DFT results

We ran HSE06 on 1T-CCl<sub>2</sub>Gd<sub>2</sub> and found that its high-frequency dielectric constant ε<sub>∞</sub> is 6.17, its refractive index n is 2.48, its refractive index anisotropy (Δn) is 0.717, its electronic zero-frequency reflectivity R(0) is 0.181 and its electronic dipole polarizability is 17.0 Å³ per formula unit.
We ran r²SCAN and HSE06 on F<sub>2</sub>Mn<sub>2</sub>OSe<sub>2</sub>Sr<sub>2</sub> [I4/mmm] and found that its high-frequency dielectric constant ε<sub>∞</sub> is 4.60, its vibrational part of the static dielectric constant is 14.4, its refractive index n is 2.14, its refractive index anisotropy (Δn) is 0.222, its electronic zero-frequency reflectivity R(0) is 0.132 and its electronic dipole polarizability is 21.0 Å³ per formula unit.